{"formula": "Ag₄SiGeS₆", "sg": "Cm, #8", "case": "under 8 GPa pressure", "xc": "PBEsol+D3(BJ)", "harmonic mean of the directional hole effective masses [mₑ]": 0.825}